Relaxed structures from a DFT study of interstitial H near the interface of SiO2 on the polar faces of Al0.25Ga0.75N

They can include metastable forms and reference structures, such as a clean host or a free molecule. Learned potentials proposed many of the starting structures, and made any amorphous part.

A periodic cell (Al20Ga59H7N75O73Si33, charge +1), relaxed in r2SCAN:
267
Lattice="11.4786 0 0 -0.4415 11.4701 0 0.8757 -0.6175 24.9292" pbc="T T T"
N 2.252 8.8 0.385
N 8.486 7.148 0.471
N 5.431 7.876 0.62
N 4.608 11.011 0.575
N 9.394 4.131 0.671
N 6.238 4.862 0.726
N 3.283 5.699 0.7
N 0.141 6.424 0.679
N 1.024 3.374 0.834
N 10.74 9.544 0.839
N 7.774 10.3 0.84
N 1.876 0.393 0.854
N 10.37 1.108 0.921
N 7.216 1.874 0.863
N 4.127 2.673 0.941
Ga 4.056 9.203 1.007
Ga 8.025 5.381 1.237
Ga 1.896 6.997 1.24
Ga 10.281 7.692 1.217
Ga 6.778 0.055 1.317
Ga 3.739 0.822 1.269
Ga 11.143 4.68 1.32
Al 5.015 6.137 1.346
Ga 7.212 8.485 1.277
Al 1.037 10.049 1.258
Al 0.587 1.638 1.445
Ga 9.012 2.37 1.387
Ga 2.774 3.957 1.402
Al 9.475 10.837 1.433
Ga 5.905 3.147 1.487
H 4.629 9.897 3.019
N 4.092 9.032 3.076
N 8.036 5.443 3.231
N 1.97 7.018 3.234
N 10.274 7.719 3.2
N 7.15 8.475 3.239
N 1.104 9.99 3.182
N 6.777 0.097 3.296
N 3.704 0.897 3.273
N 0.625 1.64 3.312
N 8.994 2.409 3.335
N 2.786 4.012 3.339
N 11.171 4.691 3.269
N 5.009 6.173 3.257
N 9.433 10.789 3.308
N 5.91 3.192 3.405
Ga 1.933 0.329 3.884
Ga 10.328 1.117 3.93
Ga 4.098 2.726 3.944
Ga 1.018 3.435 3.943
Ga 9.402 4.218 3.919
Al 6.329 4.959 3.916
Al 3.253 5.752 3.895
Ga 0.161 6.48 3.867
Ga 8.521 7.215 3.886
Al 5.46 7.898 3.863
Al 2.351 8.758 3.867
Ga 10.777 9.498 3.858
Ga 7.661 10.257 3.927
Ga 7.258 1.915 3.97
Ga 5.09 -0.011 4.127
N 1.941 0.35 5.825
N 6.329 4.978 5.811
N 3.235 5.767 5.797
N 0.192 6.461 5.839
N 8.527 7.254 5.839
N 5.416 8.034 5.761
N 2.418 8.757 5.784
N 10.783 9.519 5.805
N 10.321 1.117 5.862
N 7.197 1.845 5.902
N 4.114 2.663 5.882
N 0.996 3.451 5.873
N 9.447 4.223 5.866
N 7.624 10.316 5.878
N 4.607 11.054 5.949
Al 1.932 6.995 6.415
Al 6.809 0.105 6.54
Ga 3.661 0.884 6.541
Ga 0.613 1.634 6.484
Ga 8.995 2.411 6.468
Ga 5.902 3.198 6.502
Ga 2.776 3.978 6.465
Al 11.188 4.709 6.456
Ga 8.085 5.471 6.52
Ga 5.011 6.249 6.508
Ga 10.309 7.75 6.462
Ga 7.182 8.509 6.505
Al 4.146 9.259 6.451
Ga 1.06 10.04 6.465
Ga 9.442 10.785 6.457
N 11.192 4.682 8.338
N 1.938 6.978 8.311
N 6.775 0.121 8.412
N 0.657 1.587 8.422
N 8.985 2.395 8.381
N 5.871 3.237 8.449
N 2.816 3.933 8.395
N 10.286 7.783 8.407
N 4.187 9.248 8.36
N 1.078 10.107 8.425
N 9.449 10.776 8.389
N 3.674 0.905 8.465
N 8.042 5.454 8.469
N 5.065 6.258 8.496
N 7.141 8.491 8.464
Ga 0.13 6.478 8.95
Ga 2.388 8.77 8.931
Ga 10.316 1.111 8.991
Al 4.122 2.699 8.967
Ga 1.036 3.403 9.05
Ga 9.427 4.179 9.028
Ga 3.276 5.703 9.042
Ga 7.676 10.287 9.026
Al 1.958 0.38 9.079
Ga 7.219 1.928 9.05
Al 6.328 4.964 9.143
Ga 8.526 7.25 9.113
Ga 10.789 9.547 9.093
Ga 4.568 11.055 9.052
Al 5.429 8.021 9.159
N 4.093 2.747 10.796
N 10.308 1.129 10.89
N 9.442 4.114 10.935
N 0.164 6.502 10.871
N 2.371 8.698 10.861
N 7.707 10.3 10.936
N 2.003 0.403 11.019
N 7.262 1.93 10.993
N 0.999 3.32 10.991
N 3.208 5.736 11.022
N 8.546 7.254 11.05
N 4.54 11.037 11.029
N 6.324 4.945 11.1
N 5.351 8.091 11.147
N 10.841 9.591 11.088
Al 1.882 6.967 11.216
Ga 6.805 0.123 11.537
Ga 3.818 1.021 11.545
Ga 11.205 4.685 11.531
Al 0.558 1.551 11.581
Al 9.031 2.381 11.574
Ga 5.827 3.097 11.598
Ga 1.192 10.065 11.607
Ga 9.445 10.842 11.569
Ga 2.752 3.908 11.669
Ga 8.169 5.419 11.67
Ga 7.227 8.548 11.699
Al 3.952 9.348 11.67
Ga 4.981 6.226 11.809
Ga 10.34 7.752 11.755
O 5.063 1.962 13.034
O 2.667 9.769 13.11
O 11.718 0.952 13.192
H 2.798 3.804 13.186
O 6.951 -0.061 13.305
O 9.317 2.134 13.263
O 11.4 5.152 13.267
H 10.545 7.865 13.268
O 8.704 5.257 13.38
O 7.531 8.914 13.466
O 4.986 6.029 13.63
O 9.094 11.036 13.743
Si 10.302 1.083 13.977
Si 7.506 10.408 14.055
Si 10.092 5.24 14.196
Si 5.2 2.267 14.648
O 3.263 7.697 14.586
Si 3.003 9.281 14.681
O 6.382 3.406 14.755
O 4.401 10.036 14.9
Si 4.132 6.362 14.96
O 3.726 2.718 15.137
O 10.157 3.999 15.222
O 10.101 6.554 15.179
O 2.992 5.233 15.252
O 10.628 1.456 15.511
O 5.605 1.012 15.568
O 6.922 10.474 15.574
O 1.152 3.238 15.688
Si 2.687 3.747 15.826
O 1.892 9.549 15.821
O 7.75 5.59 15.881
Si 5.371 10.911 15.857
Si 11.066 2.955 16.023
Si 7.117 4.076 16.053
O 5.032 6.606 16.326
Si 8.944 6.667 16.286
O 8.632 8.265 16.518
O 10.918 9.653 16.637
O 8.125 3.01 16.735
O 5.907 4.282 17.119
Si 0.962 9.389 17.159
Si 9.472 9.39 17.347
O 4.869 10.559 17.344
O 2.98 3.765 17.394
O 10.613 3.069 17.585
O 8.617 10.745 17.627
Si 5.575 5.776 17.651
O 9.458 6.175 17.744
O 1.068 7.923 17.891
Si 9.054 2.968 18.076
O 1.426 10.526 18.241
O 6.906 6.286 18.48
Si 3.127 4.604 18.744
O 4.376 5.642 18.716
O 9.881 8.908 18.846
Si 5.365 -0.462 18.896
O 8.87 1.588 18.876
Si 8.412 5.779 18.919
Si 8.468 0.036 18.955
O 1.816 5.529 18.962
O 4.48 0.887 19.112
O 8.556 4.166 19.066
O 6.893 -0.076 19.156
Si 1.371 7.055 19.253
Si 1.676 -0.372 19.76
O 3.396 3.436 19.818
O 4.446 9.72 19.782
O 2.089 1.179 19.959
O 2.59 7.809 20.002
Si 3.574 1.852 20.069
O 11.565 6.883 20.248
Si 9.947 9.837 20.183
O 11.184 10.868 20.195
O 8.887 6.495 20.286
O 8.648 10.776 20.267
Si 3.257 9.103 20.696
O 2.144 10.271 20.812
Si 10.181 7.12 21.037
O 10.034 8.71 21.324
O 4.32 1.876 21.505
O 5.785 -0.277 22.045
O 3.619 8.651 22.23
O 10.122 6.443 22.549
Si 5.243 1.134 22.573
O 6.136 8.604 23.132
O 5.332 4.117 23.242
O 1.499 7.296 23.195
O 11.478 4.232 23.267
O 2.737 4.691 23.327
O 7.42 6.212 23.329
O 6.451 1.889 23.362
O 10.179 1.874 23.384
O 8.777 4.069 23.364
O 1.549 0.88 23.495
O 4.699 6.558 23.485
Si 2.636 8.368 23.5
Ga 6.027 10.347 23.466
Ga 1.165 5.553 23.642
O 8.719 8.299 23.571
O 10.341 10.317 23.618
O 7.762 10.881 23.566
O 4.14 0.603 23.727
Ga 7.019 3.673 23.7
Si 8.967 6.712 23.65
O 1.953 9.851 23.657
Si 10.202 3.425 23.779
Si 4.195 5.042 23.821
Si 6.17 7.181 23.766
Ga 11.283 0.564 23.861
Si 2.709 -0.073 24.015
Si 8.867 9.828 23.991
H 1.923 2.744 24.737
H 11.554 9.027 24.747
H 8.058 1.237 24.765
H 5.102 2.111 24.856

A periodic cell (Al20Ga59H7N75O73Si33, charge -1), relaxed in r2SCAN:
267
Lattice="11.4786 0 0 -0.4415 11.4701 0 0.8757 -0.6175 24.9292" pbc="T T T"
N 2.219 8.789 0.325
N 8.492 7.139 0.461
N 5.47 7.855 0.557
N 4.607 10.988 0.576
N 9.392 4.119 0.672
N 6.236 4.854 0.727
N 3.282 5.696 0.702
N 0.137 6.417 0.683
N 10.734 9.542 0.84
N 7.769 10.305 0.832
N 1.884 0.377 0.854
N 10.37 1.102 0.939
N 7.211 1.86 0.864
N 4.132 2.653 0.949
N 1.029 3.363 0.851
Ga 4.049 9.155 0.983
Ga 8.022 5.375 1.242
Ga 10.278 7.685 1.226
Ga 11.143 4.669 1.331
Ga 1.9 6.995 1.269
Ga 7.203 8.488 1.268
Al 1.04 10.033 1.263
Ga 6.761 0.047 1.391
Ga 3.755 0.799 1.356
Ga 8.999 2.36 1.413
Ga 2.787 3.944 1.423
Al 5.014 6.147 1.357
Al 0.596 1.621 1.468
Ga 5.905 3.137 1.507
Al 9.465 10.83 1.452
N 3.908 8.617 2.819
N 8.033 5.441 3.235
N 10.247 7.71 3.206
N 7.121 8.478 3.223
H 4.168 9.581 3.225
N 1.098 9.966 3.18
N 6.821 0.156 3.325
N 3.731 0.92 3.313
N 0.632 1.616 3.33
N 11.15 4.657 3.276
N 5.018 6.125 3.266
N 1.863 6.923 3.26
N 9.427 10.779 3.321
N 8.997 2.412 3.352
N 5.921 3.194 3.419
N 2.788 3.998 3.353
Al 5.391 7.922 3.811
Al 2.319 8.672 3.831
Ga 1.991 0.314 3.887
Ga 10.324 1.111 3.932
Ga 1.026 3.419 3.941
Ga 9.389 4.207 3.924
Al 6.326 4.95 3.923
Al 3.242 5.738 3.888
Ga 0.108 6.44 3.88
Ga 8.484 7.226 3.876
Ga 10.772 9.492 3.854
Ga 7.616 10.277 3.924
Ga 7.239 1.897 3.986
Ga 4.118 2.686 3.955
Ga 4.612 11.089 4.101
N 5.401 8.038 5.742
N 1.948 0.359 5.84
N 6.329 4.987 5.825
N 3.226 5.775 5.802
N 8.512 7.266 5.838
N 2.402 8.746 5.774
N 10.777 9.524 5.808
N 10.319 1.124 5.873
N 7.216 1.882 5.93
N 4.113 2.699 5.905
N 0.991 3.456 5.881
N 9.445 4.237 5.879
N 0.171 6.459 5.861
N 7.615 10.332 5.892
N 4.63 11.155 6.101
Al 1.923 7.001 6.407
Al 4.154 9.333 6.369
Ga 1.067 10.042 6.436
Ga 9.431 10.79 6.445
Ga 3.686 0.913 6.537
Ga 0.617 1.633 6.471
Ga 8.997 2.425 6.469
Ga 5.901 3.208 6.506
Ga 2.775 3.99 6.458
Al 11.183 4.709 6.46
Ga 8.078 5.483 6.516
Ga 5.005 6.269 6.487
Ga 10.295 7.756 6.451
Ga 7.156 8.526 6.481
Al 6.804 0.149 6.554
N 11.189 4.685 8.349
N 1.931 6.983 8.319
N 4.186 9.252 8.336
N 6.805 0.143 8.445
N 0.648 1.599 8.424
N 8.99 2.412 8.394
N 2.81 3.946 8.402
N 10.276 7.788 8.405
N 1.074 10.113 8.414
N 9.451 10.785 8.392
N 3.656 0.933 8.496
N 5.869 3.251 8.469
N 8.04 5.464 8.477
N 5.063 6.266 8.499
N 7.136 8.501 8.46
Ga 0.122 6.485 8.934
Ga 2.399 8.785 8.892
Ga 10.313 1.122 8.98
Al 4.118 2.714 8.967
Ga 1.036 3.409 9.043
Ga 9.424 4.191 9.029
Ga 3.278 5.711 9.028
Ga 7.676 10.294 9.016
Ga 4.572 11.066 8.987
Al 1.948 0.388 9.053
Ga 7.223 1.946 9.053
Al 6.324 4.976 9.14
Ga 8.514 7.261 9.102
Al 5.42 8.034 9.133
Ga 10.789 9.551 9.062
N 4.09 2.76 10.808
N 2.371 8.711 10.838
N 10.305 1.139 10.892
N 9.441 4.125 10.945
N 0.16 6.51 10.866
N 7.705 10.304 10.937
N 1.981 0.402 11.006
N 7.265 1.943 11.003
N 1 3.327 10.995
N 3.208 5.746 11.025
N 8.542 7.261 11.05
N 4.539 11.041 11.008
N 6.322 4.957 11.109
N 5.35 8.1 11.144
N 10.833 9.591 11.072
Al 1.883 6.98 11.167
Ga 6.796 0.132 11.52
Ga 3.798 1.01 11.46
Ga 11.208 4.696 11.523
Ga 9.443 10.847 11.529
Al 0.553 1.56 11.573
Al 9.028 2.39 11.574
Ga 5.829 3.106 11.603
Al 3.952 9.356 11.646
Ga 1.181 10.06 11.555
Ga 2.751 3.92 11.672
Ga 8.168 5.428 11.67
Ga 10.336 7.758 11.739
Ga 7.224 8.555 11.69
Ga 4.979 6.24 11.8
O 5.108 2.003 13.049
O 2.699 9.735 13.106
O 11.721 0.981 13.196
H 2.791 3.829 13.193
O 6.949 -0.062 13.295
O 9.315 2.151 13.27
O 11.399 5.157 13.267
H 10.542 7.87 13.254
O 8.701 5.275 13.391
O 7.539 8.92 13.465
O 4.988 6.065 13.635
O 9.097 11.052 13.76
Si 10.302 1.097 13.972
Si 7.514 10.418 14.041
Si 10.095 5.255 14.194
Si 5.231 2.288 14.652
O 3.286 7.715 14.679
Si 3.016 9.297 14.683
O 6.4 3.437 14.788
O 4.396 10.079 14.921
Si 4.155 6.372 14.979
O 3.75 2.721 15.149
O 10.173 4.022 15.236
O 10.109 6.569 15.183
O 3.016 5.24 15.268
O 10.635 1.474 15.51
O 5.643 1.04 15.584
O 6.936 10.482 15.566
O 1.171 3.248 15.695
Si 2.71 3.751 15.829
O 1.876 9.582 15.799
O 7.768 5.596 15.908
Si 5.394 10.934 15.861
Si 11.083 2.968 16.02
Si 7.142 4.082 16.084
O 5.068 6.586 16.346
Si 8.96 6.679 16.296
O 8.633 8.273 16.529
O 10.907 9.677 16.634
O 8.157 3.012 16.752
Si 0.959 9.412 17.141
O 5.949 4.273 17.171
O 3.008 3.766 17.397
Si 9.467 9.407 17.352
O 4.917 10.571 17.354
O 10.644 3.075 17.59
O 8.602 10.755 17.64
Si 5.603 5.771 17.679
O 9.483 6.19 17.751
O 1.065 7.943 17.87
Si 9.089 2.974 18.09
O 1.426 10.55 18.219
O 6.931 6.293 18.504
Si 3.139 4.61 18.747
O 4.396 5.639 18.737
O 9.884 8.923 18.846
Si 5.378 -0.444 18.905
O 8.906 1.596 18.892
O 1.829 5.545 18.925
Si 8.444 5.792 18.933
Si 8.475 0.05 18.977
O 4.475 0.898 19.082
O 8.594 4.178 19.074
O 6.899 -0.031 19.185
Si 1.384 7.071 19.231
Si 1.682 -0.362 19.747
O 3.388 3.442 19.824
O 4.456 9.736 19.782
O 2.101 1.185 19.956
O 2.616 7.821 19.951
Si 3.588 1.857 20.07
O 11.585 6.889 20.229
Si 9.962 9.846 20.189
O 11.184 10.893 20.167
O 8.919 6.516 20.289
O 8.654 10.774 20.277
Si 3.267 9.103 20.694
O 2.141 10.261 20.782
Si 10.217 7.127 21.051
O 10.084 8.721 21.32
O 4.368 1.869 21.476
O 5.766 -0.31 22.071
O 3.596 8.622 22.214
O 10.147 6.444 22.547
Si 5.256 1.119 22.58
O 6.149 8.592 23.082
O 1.457 7.302 23.153
O 6.48 1.872 23.334
O 5.317 4.074 23.265
O 11.474 4.236 23.268
O 2.739 4.715 23.316
O 7.452 6.21 23.266
O 10.201 1.872 23.367
O 8.776 4.045 23.354
O 4.734 6.528 23.447
O 1.548 0.889 23.512
Si 2.597 8.37 23.492
Ga 6.022 10.325 23.509
O 7.761 10.867 23.525
Si 8.981 6.714 23.649
O 8.749 8.302 23.556
O 1.952 9.876 23.605
O 10.339 10.327 23.607
O 4.124 0.641 23.711
Ga 7.018 3.654 23.724
Ga 1.161 5.56 23.66
Si 6.197 7.169 23.729
Si 10.204 3.417 23.785
Si 4.2 5.037 23.831
Ga 11.287 0.564 23.895
Si 2.715 -0.065 24.027
Si 8.866 9.834 23.993
H 11.539 9.026 24.75
H 8.051 1.216 24.768
H 1.928 2.722 24.755
H 5.09 2.078 24.865

A periodic cell (Al20Ga59H7N75O73Si33, net moment 1 μB), relaxed in r2SCAN:
267
Lattice="11.4786 0 0 -0.4415 11.4701 0 0.8757 -0.6175 24.9292" pbc="T T T"
N 2.284 8.796 0.398
N 8.495 7.168 0.49
N 4.649 11.065 0.551
N 9.401 4.149 0.684
N 6.238 4.885 0.746
N 3.295 5.704 0.722
N 0.154 6.439 0.701
N 5.417 7.929 0.685
N 1.857 0.43 0.837
N 1.031 3.392 0.846
N 7.793 10.316 0.837
N 10.372 1.128 0.924
N 7.227 1.898 0.864
N 10.771 9.561 0.851
N 4.131 2.679 0.952
Ga 10.296 7.711 1.232
Ga 4.08 9.306 1.194
Ga 6.8 0.077 1.344
Ga 3.738 0.824 1.299
Ga 11.151 4.695 1.337
Ga 8.029 5.398 1.253
Ga 1.917 7.016 1.258
Ga 7.219 8.509 1.304
Al 1.08 10.065 1.277
Ga 9.013 2.385 1.405
Ga 2.787 3.961 1.427
Al 5.019 6.167 1.376
Al 9.494 10.848 1.434
Al 0.587 1.657 1.456
Ga 5.907 3.159 1.498
H 2.824 10.43 2.09
N 8.039 5.443 3.244
N 10.277 7.715 3.213
N 1.092 9.977 3.222
N 6.777 0.082 3.298
N 3.731 0.858 3.296
N 0.628 1.642 3.321
N 11.173 4.686 3.285
N 5.013 6.209 3.279
N 1.976 7.01 3.252
N 7.169 8.477 3.257
N 4.128 9.205 3.255
N 9.445 10.792 3.309
N 8.977 2.4 3.35
N 5.914 3.2 3.412
N 2.81 3.994 3.361
Ga 1.949 0.331 3.889
Ga 10.327 1.12 3.932
Ga 4.127 2.657 3.949
Ga 1.034 3.433 3.948
Ga 9.396 4.205 3.926
Al 6.325 4.968 3.922
Al 3.266 5.746 3.908
Ga 0.168 6.478 3.875
Ga 8.521 7.214 3.894
Al 5.444 7.97 3.876
Al 2.387 8.749 3.897
Ga 10.769 9.494 3.871
Ga 7.663 10.269 3.916
Ga 4.582 11.018 3.929
Ga 7.214 1.867 3.967
N 1.942 0.338 5.832
N 6.331 4.969 5.819
N 3.238 5.754 5.813
N 8.53 7.242 5.85
N 5.425 8.019 5.788
N 2.409 8.734 5.82
N 10.778 9.509 5.819
N 10.324 1.109 5.868
N 7.197 1.834 5.905
N 4.12 2.648 5.89
N 0.999 3.441 5.88
N 9.447 4.211 5.874
N 0.192 6.448 5.852
N 7.628 10.306 5.876
N 4.605 11.005 5.893
Al 1.932 6.978 6.428
Al 6.772 0.084 6.489
Ga 3.705 0.839 6.484
Ga 0.62 1.621 6.479
Ga 8.986 2.395 6.459
Ga 5.904 3.183 6.492
Ga 2.785 3.957 6.459
Al 11.188 4.694 6.457
Ga 8.086 5.459 6.52
Ga 5.017 6.241 6.508
Ga 10.31 7.738 6.464
Ga 7.185 8.502 6.503
Al 4.149 9.25 6.456
Ga 1.061 10.028 6.461
Ga 9.435 10.778 6.454
N 11.19 4.666 8.342
N 1.936 6.957 8.329
N 6.769 0.104 8.386
N 3.679 0.883 8.439
N 0.657 1.575 8.422
N 8.984 2.382 8.38
N 5.873 3.224 8.447
N 2.817 3.916 8.395
N 10.285 7.768 8.412
N 4.186 9.228 8.371
N 1.075 10.092 8.428
N 9.446 10.765 8.391
N 8.043 5.441 8.474
N 5.067 6.242 8.504
N 7.142 8.478 8.469
Al 4.123 2.673 8.946
Ga 0.126 6.46 8.949
Ga 2.388 8.756 8.924
Ga 10.316 1.1 8.98
Ga 7.215 1.906 9.029
Ga 1.038 3.389 9.042
Ga 9.424 4.162 9.024
Ga 3.28 5.681 9.038
Ga 7.667 10.279 9.009
Ga 4.568 11.04 9.032
Al 1.964 0.367 9.055
Al 6.327 4.947 9.139
Ga 8.523 7.237 9.11
Ga 10.786 9.534 9.082
Al 5.43 8.005 9.156
N 4.093 2.725 10.782
N 10.308 1.116 10.885
N 9.44 4.1 10.935
N 0.161 6.486 10.874
N 2.369 8.683 10.861
N 7.702 10.287 10.927
N 1.999 0.387 11.006
N 7.262 1.912 10.98
N 1 3.306 10.988
N 3.209 5.718 11.025
N 4.54 11.02 11.022
N 6.323 4.928 11.101
N 8.544 7.24 11.052
N 10.836 9.575 11.083
Al 1.882 6.95 11.196
N 5.351 8.076 11.15
Ga 6.801 0.11 11.527
Ga 3.812 1 11.516
Ga 11.205 4.669 11.527
Ga 9.442 10.828 11.543
Al 0.557 1.537 11.569
Al 9.028 2.365 11.564
Ga 5.826 3.079 11.582
Ga 1.187 10.049 11.585
Ga 2.755 3.888 11.66
Ga 8.168 5.404 11.666
Ga 10.339 7.737 11.75
Ga 7.226 8.536 11.693
Al 3.951 9.333 11.662
Ga 4.981 6.211 11.804
O 5.073 1.965 13.033
O 2.674 9.755 13.11
O 11.72 0.95 13.187
H 2.804 3.776 13.178
O 6.951 -0.069 13.299
O 9.314 2.126 13.257
O 11.395 5.133 13.267
H 10.544 7.852 13.264
O 8.698 5.251 13.382
O 7.532 8.907 13.462
O 4.989 6.03 13.631
O 9.095 11.029 13.747
Si 10.301 1.075 13.967
Si 7.508 10.402 14.047
Si 10.088 5.231 14.193
Si 5.207 2.265 14.643
O 3.266 7.693 14.607
Si 3.005 9.277 14.68
O 6.384 3.407 14.763
O 4.401 10.035 14.906
Si 4.136 6.356 14.96
O 3.732 2.711 15.142
O 10.154 3.994 15.226
O 2.994 5.227 15.245
O 10.101 6.546 15.178
O 10.628 1.451 15.503
O 5.613 1.011 15.566
O 6.926 10.469 15.568
O 1.154 3.231 15.683
Si 2.689 3.742 15.819
O 1.891 9.547 15.821
O 7.752 5.587 15.888
Si 5.378 10.909 15.855
Si 11.068 2.948 16.016
Si 7.12 4.072 16.06
O 5.036 6.592 16.33
Si 8.947 6.665 16.286
O 8.636 8.263 16.517
O 10.918 9.658 16.64
O 8.13 3.006 16.739
O 5.915 4.273 17.132
Si 0.964 9.391 17.161
Si 9.472 9.391 17.347
O 4.884 10.556 17.344
O 2.977 3.77 17.388
O 10.62 3.06 17.581
O 8.612 10.743 17.627
Si 5.578 5.768 17.657
O 9.461 6.175 17.745
O 1.062 7.926 17.897
Si 9.062 2.965 18.077
O 1.433 10.528 18.239
O 6.909 6.281 18.484
Si 3.122 4.604 18.742
O 4.376 5.637 18.719
O 9.879 8.907 18.845
Si 5.367 -0.462 18.897
O 8.877 1.586 18.878
Si 8.418 5.779 18.922
Si 8.469 0.035 18.958
O 1.812 5.531 18.956
O 4.478 0.887 19.095
O 8.567 4.165 19.065
O 6.894 -0.07 19.161
Si 1.369 7.057 19.26
Si 1.683 -0.377 19.764
O 3.385 3.432 19.81
O 4.446 9.722 19.781
O 2.1 1.172 19.968
O 2.597 7.806 19.994
Si 3.584 1.851 20.069
Si 9.952 9.836 20.184
O 11.186 10.869 20.183
O 8.891 6.498 20.286
O 11.565 6.88 20.257
O 8.651 10.775 20.267
Si 3.265 9.095 20.705
O 2.143 10.256 20.811
Si 10.181 7.118 21.052
O 10.045 8.712 21.322
O 4.359 1.889 21.482
O 5.794 -0.267 22.067
O 3.639 8.633 22.223
Si 5.258 1.15 22.58
O 10.103 6.445 22.557
O 6.153 8.626 23.147
O 5.34 4.146 23.243
O 1.525 7.31 23.211
O 11.482 4.265 23.281
O 2.751 4.704 23.344
O 6.463 1.916 23.359
O 10.196 1.904 23.381
O 8.781 4.094 23.381
O 7.404 6.242 23.399
O 8.231 -0.573 23.542
O 1.546 0.876 23.456
O 4.697 6.583 23.526
Si 2.681 8.367 23.524
Ga 6.045 10.369 23.5
O 8.742 8.317 23.566
O 10.36 10.333 23.619
O 4.131 0.653 23.715
Ga 7.02 3.7 23.726
Ga 1.183 5.57 23.672
Si 8.961 6.73 23.677
O 2.013 9.861 23.652
Si 10.21 3.45 23.794
Si 4.206 5.06 23.848
Si 6.155 7.227 23.833
Ga 11.288 0.584 23.871
Si 2.714 -0.052 24.008
Si 8.884 9.845 23.993
H 1.937 2.764 24.75
H 8.066 1.253 24.768
H 11.591 9.036 24.758
H 5.093 2.104 24.867
